Calculated properties

TiCuB (No. 164); DFT-PBEsol; resistivity–mean free path product in the basal plane 13.46 10⁻¹⁶ Ω m²; c-axis resistivity–mean free path product 53.61 10⁻¹⁶ Ω m²; ν<sub>H</sub> 0.281; longitudinal wave velocity of the polycrystalline aggregate 6.804 km/s; speed of sound (shear waves, polycrystal) 3.753 km/s; elastic-constant Debye temperature T<sub>D</sub> 554.1 K
InSi<sub>2</sub> (No. 166), on the lattice of InGa2; DFT-PBEsol; resistivity–mean free path product in the basal plane 11.30 10⁻¹⁶ Ω m²; c-axis resistivity–mean free path product 9.330 10⁻¹⁶ Ω m²
Al<sub>3</sub>C (No. 166); DFT-PBEsol; resistivity–mean free path product in the basal plane 10.39 10⁻¹⁶ Ω m²; c-axis resistivity–mean free path product 14.08 10⁻¹⁶ Ω m²
Rh<sub>2</sub>PdGa (No. 139); r2SCAN+D3(BJ); resistivity–mean free path product in the basal plane 7.849 10⁻¹⁶ Ω m²; c-axis resistivity–mean free path product 11.48 10⁻¹⁶ Ω m²
delta′-niobium nitride (No. 194), +1.6% uniaxial strain along [0001], other dimensions held; DFT-r2SCAN; resistivity–mean free path product in the basal plane 32.04 10⁻¹⁶ Ω m²; c-axis resistivity–mean free path product 22.66 10⁻¹⁶ Ω m²; strain energy E<sub>s</sub> 5.548 meV/atom; uniaxial stress (tension positive) 10.43 GPa
Mo<sub>2</sub>RuAl (No. 99), on the lattice of Mo2RuCu; DFT-r2SCAN; resistivity–mean free path product in the basal plane 10.29 10⁻¹⁶ Ω m²; c-axis resistivity–mean free path product 11.35 10⁻¹⁶ Ω m²
LaNiZnGe (R3m); DFT-r2SCAN; resistivity–mean free path product in the basal plane 13.11 10⁻¹⁶ Ω m²; c-axis resistivity–mean free path product 18.56 10⁻¹⁶ Ω m²
Mo<sub>2</sub>Al (No. 164); DFT (LDA); resistivity–mean free path product in the basal plane 8.893 10⁻¹⁶ Ω m²; c-axis resistivity–mean free path product 11.84 10⁻¹⁶ Ω m²